Calculated properties

We ran harmonic transition-state theory on optB88-vdW//rev-vdW-DF2 on the reaction Al(CH3)2(Cp)* → Al(CH3)2* + (Cp)* on Al-terminated RuAl(100) (remark: the same calculation in rev-vdW-DF2 missed its lab check on barriers) and found that its log10 of the forward rate constant in s⁻¹ (200 °C) is 11.3, its log10 of the forward rate constant in s⁻¹ (300 °C) is 11.7, its log10 of the forward rate constant in s⁻¹ (400 °C) is 12.0, its log10 of the backward rate constant in s⁻¹ (300 °C, per site at unit coverages) is 11.5 and its log10 of the reaction probability per collision from the gas (300 °C) is 0.0. When an isolated pair of neutral Xe and Ta atoms (lowest electronic state found, positive if the Ta end is positive) is calculated with scalar-relativistic r²SCAN, the dipole moment (0.4 Å apart) is 1.56 D, the dipole moment (0.45 Å apart) is 3.47 D, the dipole moment (0.5 Å apart) is 2.88 D, the dipole moment (0.6 Å apart) is -2.11 D, the dipole moment (0.7 Å apart) is -5.49 D and the dipole moment (0.8 Å apart) is -5.20 D. We ran rev-vdW-DF2 on surface-bound CHC on the Al-terminated (001) plane of theta-phase CuAl2 (cell cross-section 1.46 nm^2) (remark: not checked against measurements; the surface itself rearranges; may be far too high, as forms that rebuild the surface were set aside) and found that its mean formation energy per adsorbate (8.2 per nm², against CH4(g) and H2(g)) is 3.53 eV and its mean formation energy per adsorbate (9.6 per nm², against CH4(g) and H2(g)) is 3.62 eV. We ran HSE06 ΔSCF on r²SCAN+rVV10 geometries on a surface Al atom (bonded to 3 N and H; 0.1 Å below the adsorbate-free surface's top heavy atom) beside reacted SiHMe3 (split into C2H7Si (on Al and N) and CH3 (on Al)) on AlN(10-10) (clean surface) (adsorption density 1.08 nm⁻²) (remark: its lab check passed, but had no case like this; other products may be lower) and found that its core-level Al 2p3/2 binding-energy shift (relative to the substrate's own line) is 0.45 eV.